First-principles data

Formula	Case	Method	Remark	Result
N-doped Rh(111) (one substitutional dopant, site 4.3 Å below the surface)	N relaxes off the site	rev-vdW-DF2	-	height of N above the clean surface's top atoms -5.38 Å; displacement of N from the lattice site 1.86 Å; distance from N to the nearest Rh 1.98 Å; Bader charge of N -0.77 e; largest displacement of a host atom 0.10 Å
Ir(CH<sub>2</sub>CHCH<sub>2</sub>)(CO)<sub>3</sub> adsorbate on IrSi(011) with Si termination, indexed with axes b < a < c	-	detailed balance with unit sticking on optB88-vdW//rev-vdW-DF2	the same calculation in rev-vdW-DF2 missed its lab check on binding energies	log10 of the desorption rate constant in s⁻¹ (200 °C) -8.8; log10 of the desorption rate constant in s⁻¹ (300 °C) -3.7; log10 of the desorption rate constant in s⁻¹ (400 °C) -0.1